First-principles data

formula & method & result \\
\hline
one Zr atom filling a single Al vacancy 2.1 Å beneath the Al/Ru-terminated (110) facet of RuAl & rev-vdW-DF2 & signed vertical distance of Zr above the clean slab's top atoms -2.04 Å; distance of Zr from the ideal lattice position 0.08 Å; shortest Zr–Ru distance 2.66 Å; shortest Zr–Al distance 2.98 Å; q_Bader(Zr) 1.43 e; Δr_max (host atoms) 0.17 Å \\
stepped Mo(321) with one Mo atom at a depth of 4.0 Å replaced by Zr & rev-vdW-DF2 & signed vertical distance of Zr above the clean slab's top atoms -3.98 Å; distance of Zr from the ideal lattice position 0.02 Å; shortest Zr–Mo distance 2.76 Å; q_Bader(Zr) 1.04 e; Δr_max (host atoms) 0.10 Å \\
Zr in place of one Co atom 4.0 Å below the ferromagnetic Co(0001) surface & rev-vdW-DF2 & signed vertical distance of Zr above the clean slab's top atoms -3.91 Å; distance of Zr from the ideal lattice position 0.06 Å; shortest Zr–Co distance 2.54 Å; q_Bader(Zr) 1.27 e; Δm_tot of the slab -4.3 μ_B; Δr_max (host atoms) 0.18 Å \\